Simulation summary

Within DFT-r2SCAN, vacancy-mediated Sc diffusion in RuSi (Pm-3m) (on Si's site, paired with a vacancy of Si) is found to have a Bader charge of Sc in the lowest-energy configuration of 1.48 e, a magnetic moment of Sc in the lowest-energy state of 0 μB, a ground-state relaxation volume of -0.9 Å^3, a d_min(Sc-Ru) in the lowest-energy configuration of 2.58 Å and a d_min(Sc-Si) in the lowest-energy configuration of 2.89 Å.